Computed values

rev-vdW-DF2 gives the SiCl4* → SiCl3* + Cl* elementary reaction on Si-terminated Mo3Si ((110) facet) with an Cl precoverage of 4.4 per nm² (in-plane cell area 1.35 nm²) (remark: DFT didn't follow the whole path) a dTS(Si-Cl), breaking bond of 2.14 Å, a magnitude of the TS imaginary frequency with the slab atoms held fixed of 100 cm^-1, a net atomic Bader charges summed over the adsorbate in the transition state of -0.20 e and a ZPE correction to Ea,fwd of -0.02 eV.
rev-vdW-DF2 predicts that Cl loss from SiH3Cl* to give SiH3* and Cl* on the Si-terminated (112) facet of tetragonal-phase MoSi2 already covered by 8.1 Cl adatoms per nm² (in-plane cell area 1.24 nm²) (remark: the layer has a lower arrangement that the search missed; the surface itself rearranges; may include a further rebuilding of the surface) has a dTS(Si-Cl), breaking bond of 2.54 Å, a magnitude of the TS imaginary frequency with the slab atoms held fixed of 211 cm^-1, a net atomic Bader charges summed over the adsorbate in the transition state of -0.19 e and a ZPE correction to Ea,fwd of -0.03 eV.